## zinc-blende InSb in F-43m, interstitial C
HSE06 results
remark: a lower state may be missing; a further charge may be stable; this method missed its lab check
highest stable defect charge state: 1 e
lowest stable charge state: 0.00 e